F [C2/m] (at 4.5 GPa) was studied in HSE06+D3, where its lowest optical phonon at the zone centre (negative if imaginary) equals 98.84 cm⁻¹. Within PET-OMat-S (machine-learned potential), anti-ReO3 Cu3N (+2.25% biaxial strain in the (001) plane, other dimensions held) is found to have a lowest optical phonon at the zone centre (negative if imaginary) of 92.95 cm⁻¹. ordered Si0.5Ge0.5O2 [P1] (at 4 GPa) was studied in MACE-MPA-0 (machine-learned potential), where its lowest optical phonon at the zone centre (negative if imaginary) equals 66.34 cm⁻¹. Fr2Ga2P2O [C2/m] was studied in GGA-PBEsol, where its lowest optical phonon at the zone centre (negative if imaginary) equals 39.41 cm⁻¹. Within r²SCAN, Fr2PdH6 [Fm-3m] (at 4 GPa) is found to have a lowest optical phonon at the zone centre (negative if imaginary) of 58.61 cm⁻¹, a mean electronic relative permittivity of 3.144, a long-wavelength refractive index (mean over directions) of 1.773 and a birefringence (extraordinary less ordinary index) of 0.000. MnZn2CoSe4 [P-42m] (+1.5% uniaxial strain along [001], other dimensions held) was studied in r²SCAN, where its lowest optical phonon at the zone centre (negative if imaginary) equals 65.16 cm⁻¹. ordered ZnSe0.5Te0.5 [P3m1] was studied in Stillinger-Weber (force field), where its lowest optical phonon at the zone centre (negative if imaginary) equals 76.24 cm⁻¹. Within r²SCAN, RbTaF6 [Fm-3m] (+2% uniaxial strain along [001]) is found to have a lowest optical phonon at the zone centre (negative if imaginary) of 14.15 cm⁻¹, a mean electronic relative permittivity of 1.643, a long-wavelength refractive index (mean over directions) of 1.282 and a birefringence (extraordinary less ordinary index) of -0.002. Within AM05, MgAs2O6 [P-31m] (-2.4% uniaxial strain along [11-20]) is found to have a lowest optical phonon at the zone centre (negative if imaginary) of 194.0 cm⁻¹. Ti2CoPb [F-43m] was studied in DFT-LDA, where its lowest optical phonon at the zone centre (negative if imaginary) equals 153.9 cm⁻¹. Cu4AgIn [C2/m] (on the lattice of Au4AgIn) was studied in r²SCAN, where its lowest optical phonon at the zone centre (negative if imaginary) equals -47.48 cm⁻¹. Ti3TaMoAl [I4/mmm] was studied in PET-MAD-S 1.6 (machine-learned potential), where its lowest optical phonon at the zone centre (negative if imaginary) equals 76.03 cm⁻¹.